Simulation summary

Task: estimate the r2SCAN+rVV10 result for Sr4Te2SeS (space group P2/m).
Answer: effective mass mn* for electrons 12° away from [10−1] 0.39 m0, b-axis electron effective mass 0.40 m0 and effective mass mn* for electrons 12° away from [101] 0.41 m0

Task: estimate the r2SCAN result for orthorhombic perovskite LaGaO3.
Answer: electron effective mass along the a axis 0.40 m0, b-axis electron effective mass 0.49 m0 and electron effective mass along [001] 0.58 m0

Q: What does r2SCAN give for monoclinic Ca4LaO(BO3)3 (space group Cm)?
A: The electron effective mass along [001] is 0.60 m0, the b-axis electron effective mass is 0.99 m0 and the effective electron mass along a* is 3.4 m0.

Q: What does r2SCAN give for monoclinic Li2PbSnSeS3 (space group Cm)?
A: The me* at 2° from the (100) plane normal is 0.29 m0, the b-axis electron effective mass is 0.73 m0 and the effective mass mn* for electrons 2° away from the c axis is 1.5 m0.